| Compound | Symmetry | Functional | Result |
|---|---|---|---|
| Cs3Sb2I6Cl3 | P-3m1 | r2SCAN+rVV10 | I quadrupolar coupling magnitude 861 MHz; I NQR frequency ν_NQR (highest line) 258 MHz; electric field gradient V_zz at Cl 12.0 ×10²¹ V/m²; asymmetry parameter η of the Cl EFG tensor 0.03; Cl quadrupolar coupling magnitude 23.7 MHz; Cl NQR frequency ν_NQR (highest line) 11.9 MHz |
| Ca2Ir2Zn3Ga | Cm | r²SCAN | total DOS at the Fermi energy calculated with SOC 0.39 per eV per atom |